When C at an interstitial site complexed with an Au substitutional in diamond cubic Si (net magnetization 2 μB (q = +1), 1 μB (q = 0)) is calculated with DD-r2SCAN + one-dimensional multiphonon theory with HSE06 coupling (remark: the same atoms are lower as another defect; the spin is unsure; the carrier changes its orbital on the way; from an extrapolated curve; such values missed their lab check badly, and real capture can be far faster), the hole capture cross section by direct multiphonon emission at room temperature for the defect in charge state 0 is 4.3e-14 cm².
We ran HSE06 + one-dimensional multiphonon theory on a P-for-Si substitution complexed with a P-for-Si substitution in β-Si₃N₄ (P6₃/m, hexagonal) (spin-polarized, total moment 1 μB at charge state +1 and 0 μB at charge state 0, not the lowest-energy structure but a metastable one at charge state +1) (remark: it has rearranged away from the named sites; one charge is never the lowest (negative U); from an extrapolated curve; other routes probably dominate; depends on where the coupling is taken; such values missed their lab check badly, and real capture can be far faster) and found that its σn(T = 300 K) for direct multiphonon capture of an electron at a defect of charge +1 is 2.5e-21 cm², its σn(T = 150 K) for direct multiphonon capture of an electron at a defect of charge +1 is 3.6e-22 cm², its σn(T = 450 K) for direct multiphonon capture of an electron at a defect of charge +1 is 2.7e-20 cm², its electron trapping coefficient at room temperature via direct multiphonon emission, trap charge state +1 prior to capture is 3.5e-14 cm³/s and its apparent activation energy for thermally activated electron capture, from σn(T) near 300 K, capture at charge +1 is 0.13 eV.
When a missing O atom complexed with a S-for-O substitution in monoclinic HfO₂ (3-fold Hf-coordinated O site (mean distance 2.08 Å) and 3-fold Hf-coordinated O site (mean distance 2.08 Å), total magnetic moment 1 μB for q = +1 and 0 μB for q = 0, metastable configuration for q = 0) is calculated with HISS + one-dimensional multiphonon theory with HSE06 coupling (remark: other routes probably dominate; depends on where the coupling is taken; such values missed their lab check badly, and real capture can be far faster), the σn(T = 300 K) for direct multiphonon capture of an electron at a defect of charge +1 is 1.3e-18 cm².
When the C self-interstitial complexed with a Cl-for-C substitution in 4H-SiC (hexagonal C site, spin moment 0 μB in charge state +1 and 1 μB in charge state 0, metastable in charge state +1) is calculated with DD-r2SCAN + one-dimensional multiphonon theory with HSE06 coupling (remark: it has rearranged away from the named sites; from an extrapolated curve; such values missed their lab check badly, and real capture can be far faster), the σn(T = 300 K) for direct multiphonon capture of an electron at a defect of charge +1 is 1.1e-14 cm².
When H at an interstitial site complexed with a Sc-for-Al substitution in w-AlN (net magnetization 1 μB (q = 0), 0 μB (q = -1)) is calculated with HISS + one-dimensional multiphonon theory with HSE06 coupling (remark: one charge is never the lowest (negative U); such values missed their lab check badly, and real capture can be far faster), the σn(T = 300 K) for direct multiphonon capture of an electron at a defect of charge 0 is 1.8e-23 cm².
We ran HISS + one-dimensional multiphonon theory with HSE06 coupling on a Pb-for-Zn substitution in wurtzite ZnO (P6₃mc, hexagonal) (net magnetization 1 μB (q = +1), 0 μB (q = 0)) (remark: near or past the s-wave limit, so it only shows fast capture; such values missed their lab check badly, and real capture can be far faster) and found that its σn(T = 300 K) for direct multiphonon capture of an electron at a defect of charge +1 is 8.2e-14 cm².
We ran DD-r2SCAN + one-dimensional multiphonon theory with HSE06 coupling on a missing N atom complexed with a B-for-Ga substitution in wurtzite GaN (net magnetization 0 μB (q = +3), 1 μB (q = +2)) (remark: one charge is never the lowest (negative U); from an extrapolated curve; other routes probably dominate; such values missed their lab check badly, and real capture can be far faster) and found that its σn(T = 300 K) for direct multiphonon capture of an electron at a defect of charge +3 is 2.6e-19 cm².